Calculated properties

crystal & space group & system & functional & remark & result \\
\hline
In$_3$Se$_2$S$_2$ & C2/m, No. 12 & (1 1 0) surface plane, 7.4 Å thick film & HSE06 & - & calculated E$_g$ 0.00 eV \\
Ga$_2$InTe$_2$Se & Cm, No. 8 & - & rev-vdW-DF2 & - & volume 30.6 Å3/atom \\
RuSrPF & P4/nmm, No. 129 & - & PET-MAD-S 1.6 (machine-learned potential) & - & C44 38.60 GPa; polycrystalline Poisson's ratio ν (Hill average) 0.272; aggregate compressional wave velocity V$_P$ 5.037 km s⁻¹; transverse wave speed c$_T$ in a polycrystalline solid 2.821 km s⁻¹; Debye temperature from elastic constants 360.5 K \\
HfZrAu2 & P4mm & neutral Hf-on-Zr antisite, 32-atom cell, from the pure elements & r2SCAN & - & formation energy E$_f$ 0.05 eV \\
La2GaAl5 & Amm2 & (010) surface, 6.6 Å film & r2SCAN & - & density of states N(E) averaged over approximately E$_F$ ± 0.2 eV 0.774 states/eV per atom \\
Cu$_2$PdLa$_5$ & Fmmm, No. 69 & neutral copper-on-palladium antisite (Cu$_\text{Pd}$), 32-atom simulation cell & r2SCAN & - & density of states N(E) averaged over approximately E$_F$ ± 0.4 eV 1.173 states/eV per atom \\
PdRhCa$_2$N & P4/mmm, No. 123 & neutral calcium-on-palladium antisite (Ca$_\text{Pd}$), 40-atom simulation cell, with respect to the elemental phases & HSE06 & doubtful: it includes the strain energy of another functional's geometry & formation energy E$_f$ 1.17 eV \\
Ga$_2$In$_5$As$_2$Sb$_5$ & R3m, No. 160 & neutral missing antimony atom (v$_\text{Sb}$) (site 2 of 5), 42-atom simulation cell & HSE06 & - & density of states N(E) averaged over approximately E$_F$ ± 0.4 eV 0.175 states/eV per atom \\